The reaction SiH3Cl(g) → SiH2Cl* + H* (dissociative adsorption) at the two atoms of one dimer (bare Ge and bare Ge) on otherwise hydrogen-terminated Si(001) 2x1 surface (2.36 nm² supercell) was studied in ωB97M-V//r²SCAN+rVV10 (remark: not checked against measurements), where its ΔE_ads before reaction (negative if bound) equals -0.42 eV and its reaction energy relative to the separated reactants equals -1.99 eV.